According to rev-vdW-DF2, the reaction Ir(MeCp)(chd)* + O* → Ir(cyclo[CH2CHCHCHCHCH])(MeCp)* + OH* on Ir(111) precovered with 5.0 O per nm² (1.61 nm² cell, chd: 1,3-cyclohexadiene) has a C-H bond length in the transition state (breaking bond) of 1.34 angstrom, a H-O bond length in the transition state (forming bond) of 1.25 angstrom, a transition-state imaginary-mode wavenumber with immobile slab atoms, sign dropped of 1181 cm^-1, a transition-state net Bader charge of the adsorbate of 0.02 e and a zero-point energy contribution to the forward activation barrier of -0.12 eV.